DFT results

At the AM05 level, Au at the Ni position in NiAgCu2 [P4/mmm] (site fraction 1/8) (remark: doubtful: it includes the strain energy of another functional's geometry) shows a substitution energy E_sub of -0.2 eV. At the optB88-vdW level, Pb at the Sb position in Y5Sb3 [P63/mcm] (site fraction 1/12) (remark: doubtful: it includes the strain energy of another functional's geometry) shows a substitution energy E_sub of 1.0 eV. At the HSE06 hybrid DFT level, Pd at the Pt position (site 4 of 5) in Pt5Cu3 [P1] (site fraction 1/15) (remark: doubtful: it includes the strain energy of another functional's geometry) shows a substitution energy E_sub of 0.0 eV. According to DFT (PBEsol), Pb at the As position in Zr4C2SbAs [P-6m2] (site fraction 1/4) has a substitution energy E_sub of 2.2 eV. At the PET-OMat-S (machine-learned potential) level, Se at the Te position (site 1 of 2) in CdZn5S4Te2 [P3m1] (site fraction 1/8) shows a substitution energy E_sub of -0.7 eV. At the r2SCAN meta-GGA level, Ge at the O position (6-fold site) in SrRuO3 [I4/mcm] (site fraction 1/24) shows a substitution energy E_sub of 6.8 eV. According to WC, Sn at the Rh position in Sr3InRhO6 [R-3c] (site fraction 1/4) (remark: doubtful: it includes the strain energy of another functional's geometry) has a substitution energy E_sub of -0.4 eV. At the r2SCAN+rVV10+SOC level, Ge at the Bi position (site 3 of 4) in ScBi4SbTe9 [Cm] (site fraction 1/12) (remark: doubtful: it includes the strain energy of another functional's geometry) shows a substitution energy E_sub of 0.6 eV. According to r2SCAN meta-GGA, Fe at the Co position in Sc2Ru3Co [R-3m] (site fraction 1/4) has a substitution energy E_sub of 0.0 eV. At the DFT (PBEsol) level, Te at the S position (site 3 of 3) in hexagonal Ga2S3 [P61] (site fraction 1/18) shows a substitution energy E_sub of 1.0 eV. At the DFT (PBEsol) level, Te at the I position (site 1 of 2) in ordered Rb0.5K0.5PbI3 [R3] (site fraction 1/18) shows a substitution energy E_sub of 2.3 eV. At the SG4 level, Se substituting for Te (site 2 of 3) in Zn2STe [Cm] (1 in 9) (remark: doubtful: it includes the strain energy of another functional's geometry) shows a substitution energy E_sub of -0.8 eV.